Computed values

r2SCAN+rVV10 predicts that rhombohedral B$_{6}$S (R$\bar{3}$m) has a volume of 9 Å³ per atom.
r²SCAN predicts that BaMnSbSe4 (P21/c) has a calculated least direct gap of 0.58 eV.
HSE06 gives orthorhombic CaB$_{2}$H$_{8}$ (C222) a calculated least direct gap of 1.96 eV.
r2SCAN+U+rVV10 gives orthorhombic MnFe$_{3}$In$_{4}$O$_{12}$ (Pmma) a formation energy of -1.9 eV per atom.